Simulation summary

[collision-limit rate theory on r²SCAN-D4//ωB97X-D3(BJ)] ligand-exchange pathway from NbF5 + Ga(CH3)3 to Nb(CH3)F4 + Ga(CH3)2F in the gas phase (remark: not checked against measurements; no saddle was found, and the real rate may be far lower): log10 of an upper bound on the rate constant in cm³ molecule⁻¹ s⁻¹ (100 °C, high-pressure limit) = -13.1, log10 of an upper bound on the rate constant in cm³ molecule⁻¹ s⁻¹ (200 °C, high-pressure limit) = -12.1, log10 of an upper bound on the rate constant in cm³ molecule⁻¹ s⁻¹ (300 °C, high-pressure limit) = -11.4, log10 of an upper bound on the rate constant in cm³ molecule⁻¹ s⁻¹ (400 °C, high-pressure limit) = -10.9
[collision-limit rate theory on ωB97M-V//ωB97X-D3(BJ)] ligand-exchange pathway from ScBr3 + Al(C2H5)3 to Sc(C2H5)Br2 + Al(C2H5)2Br in the gas phase (remark: not checked against measurements; no saddle was found, and the real rate may be far lower; the pair may be trapped as a complex): log10 of an upper bound on the rate constant in cm³ molecule⁻¹ s⁻¹ (100 °C, high-pressure limit) = -11.0, log10 of an upper bound on the rate constant in cm³ molecule⁻¹ s⁻¹ (200 °C, high-pressure limit) = -10.5, log10 of an upper bound on the rate constant in cm³ molecule⁻¹ s⁻¹ (300 °C, high-pressure limit) = -10.2, log10 of an upper bound on the rate constant in cm³ molecule⁻¹ s⁻¹ (400 °C, high-pressure limit) = -10.0
[collision-limit rate theory on CCSD(T)//ωB97X-D3(BJ)] ligand-exchange pathway from Hf(CH3)Cl3 + Al(CH3)3 to Hf(CH3)2Cl2 + Al(CH3)2Cl in the gas phase (remark: not checked against measurements; no saddle was found, and the real rate may be far lower): log10 of an upper bound on the rate constant in cm³ molecule⁻¹ s⁻¹ (100 °C, high-pressure limit) = -12.2, log10 of an upper bound on the rate constant in cm³ molecule⁻¹ s⁻¹ (200 °C, high-pressure limit) = -11.4, log10 of an upper bound on the rate constant in cm³ molecule⁻¹ s⁻¹ (300 °C, high-pressure limit) = -10.9, log10 of an upper bound on the rate constant in cm³ molecule⁻¹ s⁻¹ (400 °C, high-pressure limit) = -10.5
[collision-limit rate theory on PW6B95-D3(BJ)//ωB97X-D3(BJ)] gas-phase abstraction Ru(C2H5)Cp(CO)2 + Br → Ru(CH3CH)Cp(CO)2 + HBr (remark: not checked against measurements; no saddle was found, and the real rate may be far lower): log10 of an upper bound on the rate constant in cm³ molecule⁻¹ s⁻¹ (100 °C, high-pressure limit) = -12.9, log10 of an upper bound on the rate constant in cm³ molecule⁻¹ s⁻¹ (200 °C, high-pressure limit) = -11.7, log10 of an upper bound on the rate constant in cm³ molecule⁻¹ s⁻¹ (300 °C, high-pressure limit) = -11.0, log10 of an upper bound on the rate constant in cm³ molecule⁻¹ s⁻¹ (400 °C, high-pressure limit) = -10.4
[collision theory for hard spheres 5 Å across] ligand-exchange pathway from InH(CH3)2 + BH3 to InH2(CH3) + BH2CH3 in the gas phase (remark: not checked against measurements; no saddle was found, and the real rate may be far lower): log10 of an upper bound on the rate constant in cm³ molecule⁻¹ s⁻¹ (100 °C, high-pressure limit) = -9.2, log10 of an upper bound on the rate constant in cm³ molecule⁻¹ s⁻¹ (200 °C, high-pressure limit) = -9.2, log10 of an upper bound on the rate constant in cm³ molecule⁻¹ s⁻¹ (300 °C, high-pressure limit) = -9.1, log10 of an upper bound on the rate constant in cm³ molecule⁻¹ s⁻¹ (400 °C, high-pressure limit) = -9.1
[collision-limit rate theory on r²SCAN-D4//ωB97X-D3(BJ)] gas-phase reaction ScClF2 + HF → ScF3 + HCl (remark: the same calculation in ωB97M-V missed its lab check on rates; no saddle was found, and the real rate may be far lower): log10 of an upper bound on the rate constant in cm³ molecule⁻¹ s⁻¹ (100 °C, high-pressure limit) = -9.3, log10 of an upper bound on the rate constant in cm³ molecule⁻¹ s⁻¹ (200 °C, high-pressure limit) = -9.2, log10 of an upper bound on the rate constant in cm³ molecule⁻¹ s⁻¹ (300 °C, high-pressure limit) = -9.2, log10 of an upper bound on the rate constant in cm³ molecule⁻¹ s⁻¹ (400 °C, high-pressure limit) = -9.2
[collision-limit rate theory on CCSD(T)//ωB97X-D3(BJ)] the gas-phase protolysis Sc(NH2)Cl2 + NH3 → Sc(NH2)2Cl + HCl (remark: the same calculation in ωB97M-V missed its lab check on rates; no saddle was found, and the real rate may be far lower; the pair may be trapped as a complex): log10 of an upper bound on the rate constant in cm³ molecule⁻¹ s⁻¹ (100 °C, high-pressure limit) = -24.2, log10 of an upper bound on the rate constant in cm³ molecule⁻¹ s⁻¹ (200 °C, high-pressure limit) = -21.0, log10 of an upper bound on the rate constant in cm³ molecule⁻¹ s⁻¹ (300 °C, high-pressure limit) = -18.8, log10 of an upper bound on the rate constant in cm³ molecule⁻¹ s⁻¹ (400 °C, high-pressure limit) = -17.3
[collision-limit rate theory on PBE0-D3(BJ)//ωB97X-D3(BJ)] the gas-phase ligand exchange CuI + Al(C2H5)3 → Cu(C2H5) + Al(C2H5)2I (remark: not checked against measurements; no saddle was found, and the real rate may be far lower; the pair may be trapped as a complex): log10 of an upper bound on the rate constant in cm³ molecule⁻¹ s⁻¹ (100 °C, high-pressure limit) = -11.2, log10 of an upper bound on the rate constant in cm³ molecule⁻¹ s⁻¹ (200 °C, high-pressure limit) = -10.7, log10 of an upper bound on the rate constant in cm³ molecule⁻¹ s⁻¹ (300 °C, high-pressure limit) = -10.3, log10 of an upper bound on the rate constant in cm³ molecule⁻¹ s⁻¹ (400 °C, high-pressure limit) = -10.1
[collision theory for hard spheres 5 Å across] the gas-phase reaction Hf(N(CH3)2)4 + C6H5OH → Hf(OC6H5)(N(CH3)2)3 + HN(CH3)2, second reactant: a molecular model of a phenolic hydroxyl; surface modeled: an oxidised carbon mask, or a resist (remark: not checked against measurements; no saddle was found, and the real rate may be far lower): log10 of an upper bound on the rate constant in cm³ molecule⁻¹ s⁻¹ (100 °C, high-pressure limit) = -9.6, log10 of an upper bound on the rate constant in cm³ molecule⁻¹ s⁻¹ (200 °C, high-pressure limit) = -9.5, log10 of an upper bound on the rate constant in cm³ molecule⁻¹ s⁻¹ (300 °C, high-pressure limit) = -9.5, log10 of an upper bound on the rate constant in cm³ molecule⁻¹ s⁻¹ (400 °C, high-pressure limit) = -9.5
[collision-limit rate theory on CCSD(T)//ωB97X-D3(BJ)] the gas-phase ligand exchange ZrCl4 + In(CH3)3 → Zr(CH3)Cl3 + In(CH3)2Cl (remark: not checked against measurements; no saddle was found, and the real rate may be far lower): log10 of an upper bound on the rate constant in cm³ molecule⁻¹ s⁻¹ (100 °C, high-pressure limit) = -12.9, log10 of an upper bound on the rate constant in cm³ molecule⁻¹ s⁻¹ (200 °C, high-pressure limit) = -12.0, log10 of an upper bound on the rate constant in cm³ molecule⁻¹ s⁻¹ (300 °C, high-pressure limit) = -11.4, log10 of an upper bound on the rate constant in cm³ molecule⁻¹ s⁻¹ (400 °C, high-pressure limit) = -11.0
[collision-limit rate theory on PW6B95-D3(BJ)//ωB97X-D3(BJ)] gas-phase reaction HfF4 + H2O2 → Hf(OOH)F3 + HF (remark: the same calculation in ωB97M-V missed its lab check on rates; no saddle was found, and the real rate may be far lower): log10 of an upper bound on the rate constant in cm³ molecule⁻¹ s⁻¹ (100 °C, high-pressure limit) = -13.5, log10 of an upper bound on the rate constant in cm³ molecule⁻¹ s⁻¹ (200 °C, high-pressure limit) = -12.6, log10 of an upper bound on the rate constant in cm³ molecule⁻¹ s⁻¹ (300 °C, high-pressure limit) = -12.0, log10 of an upper bound on the rate constant in cm³ molecule⁻¹ s⁻¹ (400 °C, high-pressure limit) = -11.6
[collision-limit rate theory on ωB97M-V//ωB97X-D3(BJ)] the gas-phase protolysis Zr(NH2)3Cl + NH3 → Zr(NH2)4 + HCl (remark: this method missed its lab check on rates; no saddle was found, and the real rate may be far lower): log10 of an upper bound on the rate constant in cm³ molecule⁻¹ s⁻¹ (100 °C, high-pressure limit) = -24.7, log10 of an upper bound on the rate constant in cm³ molecule⁻¹ s⁻¹ (200 °C, high-pressure limit) = -21.3, log10 of an upper bound on the rate constant in cm³ molecule⁻¹ s⁻¹ (300 °C, high-pressure limit) = -19.1, log10 of an upper bound on the rate constant in cm³ molecule⁻¹ s⁻¹ (400 °C, high-pressure limit) = -17.5
[collision-limit rate theory on r²SCAN-D4//ωB97X-D3(BJ)] gas-phase ligand exchange YCp3 + Al(CH3)3 → Y(CH3)Cp2 + Al(CH3)2Cp (remark: not checked against measurements; no saddle was found, and the real rate may be far lower): log10 of an upper bound on the rate constant in cm³ molecule⁻¹ s⁻¹ (100 °C, high-pressure limit) = -23.0, log10 of an upper bound on the rate constant in cm³ molecule⁻¹ s⁻¹ (200 °C, high-pressure limit) = -19.5, log10 of an upper bound on the rate constant in cm³ molecule⁻¹ s⁻¹ (300 °C, high-pressure limit) = -17.3, log10 of an upper bound on the rate constant in cm³ molecule⁻¹ s⁻¹ (400 °C, high-pressure limit) = -15.7
[collision-limit rate theory on PW6B95-D3(BJ)//ωB97X-D3(BJ)] ligand-exchange pathway from Ga(C2H5)F2 + Zn(C2H5)2 to Ga(C2H5)2F + Zn(C2H5)F in the gas phase (remark: not checked against measurements; no saddle was found, and the real rate may be far lower; the pair may be trapped as a complex): log10 of an upper bound on the rate constant in cm³ molecule⁻¹ s⁻¹ (100 °C, high-pressure limit) = -9.6, log10 of an upper bound on the rate constant in cm³ molecule⁻¹ s⁻¹ (200 °C, high-pressure limit) = -9.6, log10 of an upper bound on the rate constant in cm³ molecule⁻¹ s⁻¹ (300 °C, high-pressure limit) = -9.6, log10 of an upper bound on the rate constant in cm³ molecule⁻¹ s⁻¹ (400 °C, high-pressure limit) = -9.6